DFT-r2SCAN run on Ta2O5 (space group #65) finished: unit-cell parameter a = 3.845 Å, b = 13.06 Å, lattice constant c = 3.865 Å, ρ_calc = 7.564 g cm⁻³, average nearest-neighbor distance = 1.936 Å; vs experiment: Ta2O5 (phase not stated): density = 8.02 g/cm³